Formula, Space group, System, Functional, Remark, Result
ferroelectric orthorhombic (Pca2_1) HfO2 with 1.56% uncompensated oxygen vacancies (per O site), -, "(111) film at +2% biaxial strain, Hf32O63 cell, uniform polarization reversal through the tetragonal structure", r2SCAN, not checked against measurements, "polarisation switching barrier 61.7 meV per formula unit; energy of the switched state relative to the initial state, with the dopant sites unchanged 2.3 meV per formula unit; c-axis spontaneous polarization, half the polarization change on switching 47.0 μC/cm2"
β-Si3N4, "P6_3/m, hexagonal", "silicon-hydrogen pair (Si_{N}–H_{i}), charge +1, spin 1/2, on the N site with 3 Si at a mean 1.74 Å, about Cs symmetry, nucleus: Si with 3 N at 1.72 to 1.75 Å and 1 Si at 2.19 Å, 2.19 Å from the atom with the most spin, mean of 2 alike", PBEsol on HSE06 geometries, this charge is never the stable one; the isotropic part lacks core polarization, ²⁹Si isotropic hf coupling (Axx + Ayy + Azz)/3 -22.5 MHz; A_dip(²⁹Si) (A∥ = A_iso + 2A_dip) -4.09 MHz
wurtzite Al0.67Sc0.33N co-doped with Be on 2.08% of cation sites and O on 2.08% of anion sites, -, "cell and ions relaxed to zero stress, one Al31Sc16BeN47O SQS cell, single ferroelectric domain", r2SCAN+rVV10, -, "clamped-ion e33 -0.51 C/m2; piezoelectric tensor component e33, internal-displacement contribution 3.08 C/m2; clamped-ion component C33 of the elastic tensor 362 GPa"
scandium-doped wurtzite GaN (50% of cation sites), -, "(0001) film, εxx = εyy = -3%, single SQS cell (Ga24Sc24N48)", HSE06 on r2SCAN+rVV10 geometries, this method missed its lab check, theoretical E_gap (counting any defect levels) 4.23 eV
"amorphous mixed oxide of indium, gallium and zinc in the atomic proportions 1:3:6", -, "O atom (bonded to 2 In, 1 Ga and 1 Zn; 2.68 Å from the defect) at an O vacancy (charge +2; the missing O was bonded to 2 In, 1 Ga and 1 Zn; nearest metals In at 2.0 Å, Zn at 2.2 Å, Ga at 2.3 Å, In at 2.7 Å and Zn at 3.3 Å)", r2SCAN, "not checked against measurements; a learned potential made the glass; includes a lasting rearrangement of the glass; without the cell's charged background, about 0.2 eV higher per unit of positive charge; with the core hole its sign may differ", initial-state oxygen 1s core-electron binding energy minus its mean value in the film without defects 0.05 eV; initial-state O 1s core-level binding energy shift relative to the same atom in the defect-free structure 0.57 eV
"a-InGaZnO4 (low density, 5.24 g/cc)", -, "O atom (neighbours Ga at 1.89 Å (which has 3 O), Ga at 1.97 Å (4 O), In at 2.12 Å (5 O); 2.36 Å from the defect) at an O vacancy (charge +1; the missing O was bonded to 2 In, 1 Ga and 1 Zn; nearest metals Ga at 1.8 Å, Zn at 2.3 Å, In at 2.4 Å, In at 3.1 Å and Ga at 3.7 Å)", r2SCAN, not checked against measurements; a learned potential made the glass; this form is never the stable one in HSE06, A_iso(¹⁷O) -104 MHz; ¹⁷O hyperfine tensor eigenvalue closest to zero -93.0 MHz; intermediate-magnitude ¹⁷O A-tensor principal component -93.0 MHz; ¹⁷O hyperfine tensor eigenvalue of greatest magnitude -125 MHz
AlH(CH3)2Cl_ad → Al(CH3)2Cl_ad + H_ad on Al-terminated γ-TiAl (110), -, -, r2SCAN+rVV10//rev-vdW-DF2, this method puts whole depositions too far uphill; a bond is so stretched that an adsorbate may be little more than its pieces; the slab's lower magnetic state isn't used, "reaction energy E_rxn, non-interacting separate adsorbates -0.45 eV"
gaseous SnEtCl2, -, name: dichloro(ethyl)tin, ωB97M-V//ωB97X-D3(BJ), -, "ΔE_relax (cation, neutral geometry → cation geometry) -0.93 eV; anion relaxation energy (E_relaxed − E_neutral geometry) -0.62 eV"
α-Al2O3, "R-3c, rhombohedral", "cadmium dopant on an aluminum site, 1×10²⁰ cm⁻³ of defects in the -1 charge state, neglecting phonon-carrier scattering", HSE06 (partly with r2SCAN force constants) + T-matrix and Boltzmann transport, the same calculation in r2SCAN missed its lab check on dopants that give free carriers; the defect's scattering is probably a little low; may not be converged in the phonon mesh, 300 K lattice thermal conductivity k⊥c 26.4 W/(m K); lattice contribution to the thermal conductivity in the c direction at 300 K 27.5 W/(m K)
glassy phosphosilicate network of composition Si32P4O74 with 0.125 P atoms per Si, -, "one Xe atom, TS at one cell's bottleneck, 9 Si/1 P/10 O ring, center 2.3 Å from nearest undisplaced glass atom, min. contact Xe–O 2.79 Å", r2SCAN+rVV10, the glass is a bond-switching model, "largest harmonic wavenumber of the guest species with the host immobilized 160 cm^-1; ω_harm of the guest (2nd highest mode, fixed host) 90 cm^-1"
ZrHfO4, "Pc, monoclinic", "vacancy-hydrogen pair (V_{O}–H_{i}), ordered phase of the alloy, minimum-energy defect configuration at each q", HSE06, the supercell may bias an open shell's anisotropy; its two charges lie on unlike sites or axes; a charge isn't stable at this strain; not checked against measurements, "Fermi level above EV at which the stable charge state changes between -1 and -2, with +2% biaxial strain in the (001) plane 5.441 eV"
gas-phase DEA pathway from BCl2(OH) to the fragment anion OH⁻ and its neutral counterpart BCl2, -, -, r2SCAN-D4//ωB97X-D3(BJ), not checked against measurements, 0 K thermochemical threshold energy 4.42 eV
a-GaZnO (Ga:Zn = 1:1), -, "O atom (neighbours Ga at 1.93 Å (which has 3 O), Zn at 1.96 Å (3 O), Zn at 2.01 Å (4 O), Zn at 2.18 Å (6 O); 2.59 Å from the defect) at an O vacancy holding one H (charge 0; as H on metal; the missing O was bonded to 2 Ga and 2 Zn; nearest metals Ga at 1.8 Å, Ga at 1.8 Å, Zn at 2.3 Å, Zn at 2.3 Å and Zn at 3.5 Å)", HSE06 on r2SCAN geometries, not checked against measurements; a learned potential made the glass; this form is never the stable one in HSE06, A_iso(¹⁷O) -74.2 MHz; ¹⁷O hyperfine tensor eigenvalue closest to zero -61.5 MHz; intermediate-magnitude ¹⁷O A-tensor principal component -62.3 MHz; ¹⁷O hyperfine tensor eigenvalue of greatest magnitude -98.7 MHz
a shorted capacitor of wurtzite Al0.67Sc0.33N (0001) on Pt(111) and under Al(111), -, "8 cation planes thick, ordered alloy with zigzag chains of the rarer cation, fcc Pt and fcc Al strained to fit the film, abrupt single-domain model, polarized away from the top interface, at the interface that the polarization points away from", r2SCAN+rVV10, not checked against measurements; an electrode reconstructed, N(film)–Al(electrode) contacts per unit interface area 10.9 per nm²; d_min(N_film–Al_electrode) 1.92 Å; mean interfacial bond length between film N and electrode Al 1.93 Å; Sc(film)–Al(electrode) contacts per unit interface area 14.5 per nm²; d_min(Sc_film–Al_electrode) 2.96 Å; mean interfacial bond length between film Sc and electrode Al 3.26 Å
Mo5Si3, "I4/mcm, tetragonal", "randomly distributed substitutional Si on Mo sites, 6.2 defects per 100 lattice sites, i.e. 10% of the Mo sublattice, static lattice, directionally averaged", LDA + Kubo-Greenwood on PBEsol geometries, "not checked against measurements; may be somewhat high, as the method gives the perfect crystal a resistivity too", electrical resistivity in the T → 0 limit 134 uOhm cm; residual resistivity per unit defect concentration 21 μΩ cm per % of sites
bare monoclinic HfO2(001), -, "etch step HCl(g) → Cl (on 2 Hf) + H (on 1 O) (HCl splitting its H-Cl bond, starting over Hf and O), 1.06 nm² cell", RPBE//r2SCAN+rVV10, "not checked against measurements; the surface is metastable, as it has a lower form", E(product) − E(separated reactants) -1.38 eV
amorphous In-Ga-Zn oxide (In:Ga:Zn = 1:3:2), -, "O atom (bonded to 2 In and 1 Zn; 2.86 Å from the defect) at interstitial H (charge +1; as a hydroxyl; nearest metals Ga at 2.4 Å, Zn at 2.5 Å, Ga at 2.9 Å, In at 3.0 Å and In at 3.0 Å)", r2SCAN, such values missed their lab check; a learned potential made the glass, ¹⁷O quadrupolar coupling constant C_Q 6.29 MHz; quadrupolar asymmetry parameter ηQ 0.20
S at the Σ5 (310)[001] symmetric tilt grain boundary in fcc Ir, -, "interstitial, 1.07 solute atoms per nm²", LAK + Landauer transport, the same calculation in r2SCAN missed its lab check on pure metals' clean boundaries; may not be converged, solute contribution to the specific grain boundary resistance -0.009 fΩ m²; area-normalized resistance 0.811 fΩ m²; mean electron reflection probability 62.0 %; area-normalized Landauer conductance 0.7648 ×10¹⁵ S/m²
gas-phase reaction BMe2(OEt) → BMe2(OH) + C2H4, -, -, transition-state theory on PBE0-D3(BJ), not checked against measurements, log10 k_uni (s⁻¹) in the high-pressure limit at 200 °C -15.6; log10 k_uni (s⁻¹) in the high-pressure limit at 300 °C -10.5; log10 k_uni (s⁻¹) in the high-pressure limit at 400 °C -6.9
amorphous indium gallium oxide with In:Ga = 1:1, -, -, r2SCAN, a learned potential made the glass, mean In–O bond length 2.178 Å; mean Ga–O bond length 1.901 Å; average CN of In 5.52; average CN of Ga 4.44; average CN of O 3.32
gaseous MoO(acac)2, -, name: bis(acetylacetonato)oxomolybdenum, ωB97X-D3(BJ), -, minimum Mo–O distance between central atom and ligand 1.649 Å; center-to-ligand d_max(Mo–O) 2.084 Å; smallest ∠(O–Mo–O) 80 deg; largest ∠O–Mo–O 138 deg
Si–N bond cleavage in the silicon nitride cluster model Si(NH2)2(OH)-NHSiH3 by HF with HCl in aqueous solution, -, "microsolvated by 3 additional H2O, c(preassociated etchant) = 1 mol/L, associative path", ωB97M-V/SMD//B3LYP-D4, this method missed its lab check, electronic energy of the fourth transition state relative to the separated reactants (2 H transfers) -154.1 kJ/mol; electronic energy of the fourth intermediate (an adduct) with respect to the isolated reactants -231.8 kJ mol⁻¹; electronic energy of the fifth saddle point (breaking of the silicon–nitrogen bond) measured from the separated-reactant limit -195.2 kJ mol⁻¹; electronic energy of the post-reaction complex with respect to the separated reactants -226.7 kJ mol⁻¹
layered hexagonal (held flat) Al0.83Sc0.17N with O on 12.5% of the anion sites and compensating vacancies on 4.17% of the cation sites, -, "stress-free, one quasi-random Al38Sc8N42O6 cell", LDA, not checked against measurements, energy relative to the wurtzite phase 82.0 meV per formula unit
the reactant complex of the gas-phase abstraction MoO2F2 + CH3 → MoO2F + CH3F, -, doublet, ωB97X-D3(BJ), -, "ΔS(298 K, 1 bar) relative to separated reactants -120.2 J/(mol K); Mo–C bond length (additional bond between the reactants) 2.83 Å; Mo–C Mayer BO (additional inter-reactant bond) 0.33; total Hirshfeld charge of the reactant 1 fragment -0.11 e; total spin population on the atoms of the first reactant 0.17"